Computed values

gas-phase reaction Fe(CO)4(PEt3) → Fe(CO)3(PEt3) + CO by a collision-limit estimate on ωB97M-V//PBE0-D3(BJ) (remark: not checked against measurements; the functionals disagree widely; a ground state's spin is unsure) → log10 of an upper bound on the high-pressure rate constant in s⁻¹ at 200 °C 3.3, log10 of an upper bound on the high-pressure rate constant in s⁻¹ at 300 °C 6.2, log10 of an upper bound on the high-pressure rate constant in s⁻¹ at 400 °C 8.2